First-principles data

r2SCAN+SOC run on intermetallic CrPt2Ni (space group #123), Cr-site W, x_W = 25% finished: density of electronic states g(E) within roughly 0.4 eV on either side of the Fermi level = 0.863 states/eV per atom, total spin moment per cell = 11.78 Bohr magnetons, maximum site-projected spin moment = 3.307 Bohr magnetons, magnitude of the largest atomic orbital magnetic moment = 0.052 Bohr magnetons
rVV10 run on ClHf2Pd2Te7 (space group #8), dopants far apart finished: density of electronic states g(E) within roughly 0.4 eV on either side of the Fermi level = 0.469 states/eV per atom, defect pairing energy (negative when pairing is favourable) = -0.516 eV
HISS run on Sr2Au3Sn4Ge (strontium gold tin germanide) (space group #21) finished: density of electronic states g(E) within roughly 0.4 eV on either side of the Fermi level = 0.272 states/eV per atom
r2SCAN+D4+SOC run on La2Au4Ga3Si (lanthanum gold gallium silicide) (space group #21), Au-site Cd (site 1 of 3), 1 out of 12 finished: density of electronic states g(E) within roughly 0.4 eV on either side of the Fermi level = 0.440 states/eV per atom